formula & method & net change in energy since the start [eV] \\
\hline
Si: silicon with 1 B and 2 O added, and 2 Si removed, in charge state −1, structure e8f84a & PBEsol & -0.28 \\